First-principles data

* Pd4AgAu4 in I4/mmm: r2SCAN (remark: metallic, and in good metals electrons carry most of the heat) bulk/shear modulus ratio 4.03, longitudinal sound velocity 3.79 km/s, transverse elastic wave velocity v_t 1.64 km/s, mean sound velocity v_m 1.85 km/s, Debye characteristic temperature 217 K, κ_ph,min 0.61 W/mK
* BaCa2Ti2O7 in I4/mmm: r2SCAN bulk/shear modulus ratio 1.68, longitudinal sound velocity 7.85 km/s, transverse elastic wave velocity v_t 4.53 km/s, mean sound velocity v_m 5.03 km/s, Debye characteristic temperature 643 K, κ_ph,min 1.7 W/mK
* BaTe4O9 in C2/c: r2SCAN bulk/shear modulus ratio 1.83, longitudinal sound velocity 3.27 km/s, transverse elastic wave velocity v_t 1.84 km/s, mean sound velocity v_m 2.05 km/s, Debye characteristic temperature 236 K, κ_ph,min 0.58 W/mK
* ScAuIn in P-62m: r2SCAN (remark: metallic, and in good metals electrons carry most of the heat) bulk/shear modulus ratio 1.90, longitudinal sound velocity 4.28 km/s, transverse elastic wave velocity v_t 2.38 km/s, mean sound velocity v_m 2.65 km/s, Debye characteristic temperature 289 K, κ_ph,min 0.67 W/mK
* Ba3Sc2F12 in P4/mbm: r2SCAN bulk/shear modulus ratio 2.28, longitudinal sound velocity 4.70 km/s, transverse elastic wave velocity v_t 2.47 km/s, mean sound velocity v_m 2.77 km/s, Debye characteristic temperature 336 K, κ_ph,min 0.89 W/mK
* Na3WN3 in Cc: r2SCAN bulk/shear modulus ratio 1.87, longitudinal sound velocity 4.64 km/s, transverse elastic wave velocity v_t 2.59 km/s, mean sound velocity v_m 2.88 km/s, Debye characteristic temperature 347 K, κ_ph,min 0.89 W/mK
* wöhlerite (Na2Ca4ZrNbSi4O17F): r2SCAN bulk/shear modulus ratio 1.76, longitudinal sound velocity 7.38 km/s, transverse elastic wave velocity v_t 4.20 km/s, mean sound velocity v_m 4.67 km/s, Debye characteristic temperature 594 K, κ_ph,min 1.6 W/mK
* HfNb3V8 in P3m1: r2SCAN (remark: metallic, and in good metals electrons carry most of the heat) bulk/shear modulus ratio 7.70, longitudinal sound velocity 5.26 km/s, transverse elastic wave velocity v_t 1.75 km/s, mean sound velocity v_m 1.99 km/s, Debye characteristic temperature 239 K, κ_ph,min 0.79 W/mK